Calculated properties

## the gas-phase reaction GeMe3(Me-amd) → GeMe3 + Me-amd, Me-amd: N,N'-dimethylacetamidinato
a collision-limit estimate on CCSD(T)//PBE0-D3(BJ) results
remark: not checked against measurements; the program warned about an electronic state
upper bound on log10(k∞/s⁻¹) at 200 °C: -17.1
upper bound on log10(k∞/s⁻¹) at 300 °C: -10.6
upper bound on log10(k∞/s⁻¹) at 400 °C: -6.0

## single hydrogen solute atom on a substitutional site 2.1 Å below the (110) surface of molybdenum, H at the vacancy edge, cost of creating the vacancy included
r²SCAN+rVV10 on rescaled rev-vdW-DF2 geometries results
remark: the same calculation in rev-vdW-DF2 missed its lab check on pure metals; metastable, as the impurity lies lower away from the site
defect formation energy of substitutional H at Mo site, referenced to gaseous ½ H₂ and elemental solid Mo: 2.70 eV
energy change on moving the impurity to this site from an equivalent site 4.4 Å below the surface: -0.01 eV

## extra Y atom in organosilicate glass (SiCOH) with CH₂ as a quarter of its bridges, charge +1, Fermi level at the gap centre, ⟨lowest-energy site⟩ averaged over the simulation cells
DFT (r2SCAN) results
remark: not checked against measurements; the glass is a bond-switching model
solution energy with bulk yttrium as the reference state: -0.49 eV
insertion energy relative to an isolated Y atom: -4.60 eV

## a-InGaZnO (In:Ga:Zn = 3:2:1), Ga atom (bonded to 4 O; 3.72 Å from the defect) at interstitial H (charge -1; as a hydroxyl; nearest metals Ga at 2.3 Å, Zn at 2.6 Å, In at 2.7 Å, Ga at 2.7 Å and Ga at 3.0 Å)
DFT (r2SCAN) results
remark: not checked against measurements; a learned potential made the glass; it may ionize in a larger cell; metals trap two of the electrons, and in HSE06 such forms are almost never as stable as charge +1; without the cell's charged background, about 0.2 eV higher per unit of positive charge; with the core hole its sign may differ
initial-state ΔBE(Ga 1s) vs. the Ga mean in the defect-free film: 0.24 eV
initial-state ΔBE(Ga 1s) vs. the same atom without the defect: -0.15 eV

## polar orthorhombic (Pca21) Hf0.5Zr0.5O2 with Sn on 6.25% of the cation sites, clamped to the polar phase's (111) plane at -2% biaxial strain, in its own lowest orientation, one quasi-random Hf15Zr15Sn2O64 cell
r²SCAN+rVV10 results
unit-cell volume per cation site: 32.71 Å³
σ_in-plane, mean (+ tensile, − compressive): -8.5 GPa

## HCl on Al/Co-terminated CoAl(110) in the presence of preadsorbed chlorine (7.7 × 10¹⁴ atoms/cm²), supercell area of 0.91 nm²
rev-vdW-DF2 results
remark: this method missed its lab check on clean surfaces
ΔE_ads (negative for stable adsorption): -0.21 eV
adsorption energy relative to that on the clean surface (positive = destabilized): 0.05 eV

## glassy As₂Se₃, reaction Se-Se + HF → Se-F + H-Se of one molecule with one Se-Se bond, at one typical 2.33 Å bond, attacked Se bonded to 1 Se and 1 As, leaving Se bonded to 1 Se and 1 As at 103° to the bond
r²SCAN+rVV10 results
remark: not checked against measurements; a learned potential made the glass
reactant complex energy with respect to the isolated molecule and the empty glass: -0.52 eV

## wurtzite ZnO [P63mc], Ag on Zn's site next to N on O's site, in its lowest form at each charge
hybrid DFT (HSE06) results
remark: not checked against measurements
formation energy relative to the unstrained crystal at -1.5% hydrostatic volume strain, defect charge 0: 105 meV
formation energy relative to the unstrained crystal at +1.5% hydrostatic volume strain, defect charge 0: -105 meV
ΔE_form (-2% biaxial strain, (001) plane, q = 0): 166 meV
ΔE_form (+2% biaxial strain, (001) plane, q = 0): -206 meV
strain-induced shift in formation energy for the lowest-energy defect orientation, uniaxial stress along [100], -1% strain, q = 0: 8 meV
strain-induced shift in formation energy for the lowest-energy defect orientation, uniaxial stress along [100], +1% strain, q = 0: -44 meV

## bare GaN(10-10), ordered monolayer of the thiol C6H6S (R-SH → RS* + H*, R = phenyl, H* on a surface anion), 3.04 molecules per nm², 1 per cell
rev-vdW-DF2 results
remark: this kind of calculation missed its lab check
height of the monolayer's topmost atom above that of the uncoated surface, excluding hydrogen atoms: 4.8 Å

## non-crystalline Ga₂O₃, O atom (neighbours Ga at 1.84 Å (which has 4 O), Ga at 1.86 Å (4 O), Ga at 1.87 Å (3 O); 2.72 Å from the defect) at interstitial H (charge -1; as H on metal; nearest metals Ga at 1.5 Å, Ga at 2.6 Å, Ga at 2.6 Å, Ga at 2.7 Å and Ga at 3.4 Å)
LAK on r²SCAN geometries results
remark: such values missed their lab check; a learned potential made the glass; usually not the lowest form at this charge
oxygen-17 quadrupolar coupling C_Q: 4.91 MHz
EFG tensor asymmetry: 0.23

## AbC BcA stacking configuration of parallel bilayer MgCl₂, registry given bottom first, anions in caps
rev-vdW-DF2 results
remark: not checked against measurements
energy difference ΔE from the AbC AbC configuration: 0.99 meV per unit cell
d_int (distance between the layers' facing atomic planes): 3.105 Å
interlayer shear phonon frequency with the layers treated as rigid: 19.1 cm-1
interlayer breathing mode frequency in the rigid-layer approximation: 43.0 cm-1

## alpha-cristobalite SiO₂ (101) surface carrying 4.9 × 10¹⁴ single silanols/cm², band of the antisymmetric deformation of CH3 bonded to C (4 modes per cell) at the reacting site after the step O-SiMe3* + AlMe2(OiPr) → O-AlMe(OiPr)* + SiMe4 (earlier: SiMe3(NMe2) binds at O-H and loses NMe2 as HNMe2), 1.6 nm² surface cell
DFT-PBEsol results
remark: such values missed their lab check in r2SCAN+rVV10; the product may have lower forms
ω_harm (intensity-weighted mean): 1416 cm-1

## NbC [Fm3̄m, #225], Re at an interstitial site
DFT (r2SCAN) results
QTAIM atomic charge q(Re): 0.50 e
local magnetic moment on Re: 0 Bohr magnetons
relaxation volume: 26.1 Å³
shortest rhenium-carbon distance: 1.96 Å
shortest rhenium-niobium distance: 2.25 Å

## rhombohedral (R3m) InGaZnO₄ in which 4% of the In is replaced by Zr ([Zr] = 4.9×10²⁰ cm⁻³), Ga and Zn on separate crystal planes, periodically arranged neutral dopants, cell fixed to the undoped r2SCAN one, spin-orbit interaction omitted
TASK on r²SCAN geometries results
remark: not checked against measurements
electron–dopant scattering potential (rms matrix element × cell volume) for states 0.50 Å⁻¹ apart and 0.80 eV from the band edge: 30 eV Å³

## CH₃ on Si(111) whose top Si atoms each carry one H, intact molecule, surface coverage 0.87 nm^-2
RPBE-D3//r²SCAN+rVV10 results
remark: not checked against measurements; at best metastable, as a reacted form is lower in r2SCAN+rVV10; a bond of the surface opens
binding energy to the surface (negative if bound): -0.52 eV

## single Mo adatom on Al(111) with 0.25 ML Pd substituted into the top layer
DFT-PBEsol results
remark: not checked against measurements; the adatom is partly embedded, or the surface buckles under it; functionals disagree on its spin; the added element's arrangement is assumed
adatom migration barrier for hopping in the most favorable direction: 1.408 eV
E_a for exchange with a surface atom: 0.028 eV

## a shorted capacitor of polar (Pca21) Hf0.5Zr0.5O2 (111) between Pt(111) electrodes, 6 cation planes thick, ordered alloy, fcc Pt strained to fit the film, abrupt single-domain model, polarization counted from cubic fluorite, with 1/2 H added for each outermost cation at its top interface, polarized toward the top interface
TASK on r²SCAN+rVV10 geometries results
remark: the same calculation in HSE06 missed its lab check; an electrode reconstructed
n-type Schottky barrier with polarisation pointing away from the interface: 2.86 eV
Schottky barrier for electrons Φ_Bn (P toward the contact): 2.56 eV
p-type SBH (polarization away from the interface): 2.46 eV
hole SBH at the interface on the head side of the polarization vector: 2.76 eV

## rutile SnO₂, Au atom occupying a Sn lattice site, charge -1, spin 1, about D2h symmetry, nucleus: Sn with 6 O at 2.02 to 2.08 Å, 3.2 Å from the atom with the most spin, mean of 2 alike
PBEsol on HSE06 geometries results
remark: the ground state is unsure; the isotropic part lacks core polarization
a_iso(¹¹⁹Sn): 62.5 MHz
anisotropic ¹¹⁹Sn hyperfine coupling constant b (A∥ = a + 2b): -5.32 MHz

## Al(CH₃)₂ on Al/Sc-terminated Al₃Sc(111) with preadsorbed Cp (3.0 nm⁻²), supercell area of 2.03 nm²
r²SCAN+rVV10//rev-vdW-DF2 results
remark: the same calculation in rev-vdW-DF2 missed its lab check on clean surfaces; the surface itself rearranges; may include a further rebuilding of the surface
E_f [reference phases: Al(s), CH₄(g), H₂(g)]: 0.64 eV

## P_In near the pseudomorphic In₀.₅Ga₀.₅As/InP(001) heterointerface, depth 3.8 Å in InP from interface 1, 4 P nearest neighbours
hybrid DFT (HSE06) results
remark: one site in one model; this method missed its lab check
isotropic P3̄1 hyperfine coupling of the atom with the most spin at charge state -1: 1403.7 MHz

## cubic Y₂O₃ [Ia3̄, #206], Cu atom occupying an Y lattice site, yttrium site having 6 oxygen neighbours, mean distance 2.28 Å, excess of spin-up over spin-down worth 1 μB at charge +1 and 2 μB at charge 0, charge 0 relaxed to a metastable form
DFT (r2SCAN) results
remark: a lower electronic state was found; one vibration describes it poorly; such values missed their lab check
effective vibrational energy ħΩ of the charge +1 state along the +1/0 configuration coordinate: 20 meV
Huang–Rhys factor in charge state 0, starting from the geometry of charge state +1: 53
effective vibrational energy ħΩ of the charge 0 state along the +1/0 configuration coordinate: 22 meV
emission bandwidth at 0 K for electron capture by a center of charge +1: 0.43 eV

## tetragonal SrTiO3 [I4/mcm], Ru on Ti's site, net spin 1 μB at charge -1 and 0 μB at charge -2
hybrid DFT (HSE06) results
remark: depends on the cell's size; may include a distortion of the host itself
ε(1−/2−) − E_v: 2.74 eV
E_c − ε(1−/2−): 0.62 eV

## Si₀.₇₅Ge₀.₂₅(001)-2×1:H (termination intact outside the reaction site), band of the antisymmetric deformation of SiH3 bonded to Si (4 modes per cell) at the reacting site after the step Si2H6(g) → SiH3* + SiH3* (at the two atoms of one dimer (bare Si and bare Si)), 2.4 nm² surface cell
DFT-PBEsol results
remark: not checked against measurements; the product may have lower forms
infrared intensity per cell for polarization perpendicular to the surface: 3.1 km/mol

## amorphous In-Ga-Zn oxide (In:Ga:Zn = 2:1:2), Ga atom (bonded to 4 O; 3.63 Å from the defect) at an O vacancy (charge +2; the missing O was bonded to 1 In, 1 Ga and 1 Zn; nearest metals Zn at 2.7 Å, Zn at 2.7 Å, Ga at 2.8 Å, In at 3.1 Å and Ga at 3.6 Å)
HSE06 on r²SCAN geometries results
remark: such values missed their lab check; a learned potential made the glass; includes a lasting rearrangement of the glass
quadrupole interaction constant C_Q of the ⁷¹Ga nucleus: 19.7 MHz

## ordered Hf₀.₅Zr₀.₅O₂ [Pc, #7], La atom occupying a Zr lattice site neighboring a La atom occupying a Hf lattice site, polar orthorhombic phase, Hf and Zr in alternate (001) planes, charge -1, spin 1/2, about C1 symmetry, nucleus: Zr with 7 O at 2.03 to 2.26 Å, 2.26 Å from the atom with the most spin
PBEsol on HSE06 geometries results
remark: this charge is never the stable one; the defect's images may have set the spin's place
quadrupolar coupling constant of ⁹¹Zr: -32.2 MHz
Voronoi atomic spin population ρ: -0.004 electrons

## a-InGaZnO (In:Ga:Zn = 5:1:6), O atom (neighbours Zn at 2.01 Å (which has 4 O), In at 2.09 Å (4 O), In at 2.24 Å (5 O), In at 2.30 Å (6 O); 2.6 Å from the defect) at an O vacancy holding one H (charge +1; as H on metal; the missing O was bonded to 3 In and 1 Zn; nearest metals Zn at 2.0 Å, In at 2.3 Å, In at 2.4 Å, In at 2.8 Å and In at 2.8 Å)
LAK on r²SCAN geometries results
remark: such values missed their lab check; a learned potential made the glass
oxygen-17 quadrupolar coupling C_Q: 3.01 MHz
EFG tensor asymmetry: 0.76

## bare Cu(111), Co atom (in C5H5Co; bonded to 5 C, and to 3 Cu of the surface) of the adsorbed product of the step Co(C5H5)(CO)* → Co(C5H5)* + CO* (earlier: CoCp(CO)2 dissociates at its bond to CO), coverage 1.14 per nm²
r²SCAN on r²SCAN+rVV10 geometries results
remark: may be in another magnetic state; the product may have lower forms
Bader effective charge of cobalt in the ground state: 0.36 e
net Bader charge of the core-ionized cobalt atom, core-hole charge included: 0.24 e
Bader electrons gained by the adsorbate upon core-hole creation (overestimates the charge transfer): 1.10

## IrAl [Pm3̄m, #221], Ar at a vacancy trap on the Ir sublattice
DFT (r2SCAN) results
remark: not checked against measurements; the real crystal is probably full of vacancies, unlike this ideal one; the small cell strains the interstitial, raising its energy
log₁₀(N_vac/N_host) for a trapped Ar fraction of 0.5 at T = 100 °C: -93.9
log₁₀(N_vac/N_host) for a trapped Ar fraction of 0.5 at T = 400 °C: -52.0
log₁₀(N_vac/N_host) for a trapped Ar fraction of 0.5 at T = 800 °C: -32.5

## GaAl3P4 [P-43m], C on Ga's site, an ordered alloy
hybrid DFT (HSE06) results
remark: a further charge may be stable; this method missed its lab check
highest stable charge q: 1 e
lowest thermodynamically stable charge state: -1 e

## bare rutile GeO₂(110), ordered monolayer of the alcohol C10H5F17O (R-OH → RO* + H*, R = 1H,1H,2H,2H-perfluorodecyl, H* on a surface anion), 3.74 molecules per square nanometre, with 2 in the computational cell
optB88-vdW on rev-vdW-DF2 geometries results
remark: this kind of calculation missed its lab check; sensitive to the slab's thickness; such changes were mostly too negative; protons moved, so the layer isn't quite the equation's product
coating-induced work function change Δφ from the vacuum level shift under flat-band conditions: -0.78 eV

## 4H-SiC, vacant C site neighboring a vanadium atom occupying a Si lattice site, 4H polytype, charge 0, spin 1/2, on the hexagonal site of C and the hexagonal site of Si, about Cs symmetry, nucleus: Si with 4 C at 1.87 to 1.90 Å, 3.13 Å from the atom with the most spin, mean of 4 alike
hybrid DFT (HSE06) results
Voronoi atomic spin population ρ: 0.006 electrons
N_s↑ − N_s↓ in the atom's PAW sphere: 0.002 electrons
p contribution to the site's PAW-sphere spin magnetisation: 0.003 electrons

## fluorinated α-phase Al₂O₃(0001) with 10.2 F per square nanometre, reaction Al(Me2amd)2* + F* + H(Me2amd)(g) → Al(Me2amd)3* + HF(g) (Me2amd = N,N'-dimethylacetamidinate) at a top Al atom (originally bonded to 3 F and 3 O), rebuilt surface geometry, in-plane cell area 1.37 nm²
ωB97M-V//r²SCAN+rVV10 results
remark: not checked against measurements; a state may be metastable; the surface has many rebuilt forms, and lower ones may exist
ligand-uptake reaction energy: 1.12 eV